[WC] ordered HgS0.5Se0.5 [P3m1, no. 156] (remark: doubtful): C44 = 10.02 GPa, VRH Poisson's ratio = 0.405, polycrystalline P-wave velocity = 3.030 km/s, shear sound speed (polycrystalline) = 1.209 km/s, Debye temperature from elastic constants = 134.5 K
[EAM (force field)] intermetallic CoNiCu [I4mm, no. 107]: C44 = 104.3 GPa, VRH Poisson's ratio = 0.304, polycrystalline P-wave velocity = 5.317 km/s, shear sound speed (polycrystalline) = 2.821 km/s, Debye temperature from elastic constants = 418.6 K